r2SCAN+rVV10 predicts that Ni/Ni(2 ML)/Cu(100) (single adatom, pseudomorphic film) (remark: not checked against measurements; the added element's arrangement is assumed) has an activation energy for adatom hopping along the easiest direction of 0.814 eV and an Ea for exchange with a surface atom of 0.871 eV.